Calculated properties

an O vacancy near the interface of amorphous ZrO2 on amorphous SiO2, 0.6 Å into the amorphous ZrO2 from interface 2, at a site bonded to 1 Si + 2 Zr / TASK (remark: one site in one model; includes a wider rearrangement of the stack; not converged with the cell's size; the same calculation in HSE06 missed its lab check) / Hubbard U of the defect level, U_eff, with q = -1 as the middle charge state -0.17 eV
cubic Y2O3 (space group Ia-3), Co on Y's site, on the Y site with 6 O neighbours at a mean 2.28 Å, net spin 3 μB at charge +1 and 4 μB at charge 0, in a metastable form at charge +1 / HISS (remark: the same atoms are lower as another defect; such values missed their lab check) / Franck–Condon relaxation energy in charge state +1 after a vertical transition from charge state 0 0.94 eV / Huang–Rhys factor in charge state +1, starting from the geometry of charge state 0 23 / ħω_eff, charge state q = +1, along the +1/0 configuration coordinate 34 meV / Franck–Condon relaxation energy in charge state 0 after a vertical transition from charge state +1 1.29 eV / Huang–Rhys factor in charge state 0, starting from the geometry of charge state +1 35 / ħω_eff, charge state q = 0, along the +1/0 configuration coordinate 32 meV
a Si dangling bond (backed by two N and one O) with added H near the interface of Si2N2O on Si(001), 3.4 Å into the amorphous Si2N2O from interface 2 / HSE06 (remark: one site in one model) / net spin moment, q = 0 0.00 Bohr magnetons
gaseous V(O)Me3, name: trimethyloxovanadium / binary-encounter-Bethe (BEB) theory on G0W0 levels//ωB97X-D3(BJ) (remark: not checked against measurements) / total ionisation cross section σ_ion for 12 eV electrons 0.423 Å² / total ionisation cross section σ_ion for 15 eV electrons 1.93 Å² / total ionisation cross section σ_ion for 20 eV electrons 5.44 Å² / total ionisation cross section σ_ion for 30 eV electrons 10.3 Å² / total ionisation cross section σ_ion for 50 eV electrons 14.3 Å² / total ionisation cross section σ_ion for 70 eV electrons 15.2 Å²
amorphous ternary oxide containing indium and gallium in a mole ratio of 1 to 2, O atom (bonded to 1 In and 3 Ga; 3.44 Å from the defect) at an O vacancy (charge 0; the missing O was bonded to 1 In and 2 Ga; nearest metals Ga at 1.6 Å, In at 1.7 Å, Ga at 1.9 Å, Ga at 3.0 Å and Ga at 3.4 Å) / r2SCAN (remark: such values missed their lab check; a learned potential made the glass) / oxygen-17 quadrupolar coupling C_Q 2.07 MHz / quadrupolar asymmetry 0.24
Ta solute at the fcc Rh Σ3 (112)[1-10] STGB, Rh-site substitution, solute areal density 1.41 nm⁻² / r2SCAN + Landauer transport (remark: this method missed its lab check on pure metals' clean boundaries; the solute hardly binds there; the solute's site lies off the boundary plane; may not be converged) / ΔγGB (specific resistance change from the clean GB) 0.065 fΩ m² / resistance-area product 0.433 fΩ m² / R̄ 50.0 % / G/A (Landauer) 1.156 ×10¹⁵ S/m²
Si-N bond scission by aqueous H₃PO₄ in Si(OH)₃-NHSi(OH)₃ (a model cluster for Si3N4), microsolvated by 3 extra waters, 1 mol/L etchant, associative route / PBE0-D3(BJ)/SMD//B3LYP-D4 (remark: this method missed its lab check; in ωB97M-V/SMD it lies below a neighboring minimum, so is no barrier from that side) / ΔG(separated reactants → TS2) at 25 °C (H transfer) 7.8 kJ mol⁻¹
TiN(001)/a-Ta₂O₅/TiN(001) stack with 5.2 extra O atoms per nm², Ti atom (bonded to 5 N at 1.99 to 2.16 Å; 2.2 Å from the defect's centre; in the electrode's outer plane) at C on O's site (in the electrode's outer plane) in a stack / LAK ΔSCF on r2SCAN geometries (remark: atoms' shifts narrowly missed their lab check; one small model of the interface; includes a wider rearrangement of the stack; atoms move off their sites) / ΔEB(Ti 2p) relative to the same atom in the defect-free system -0.55 eV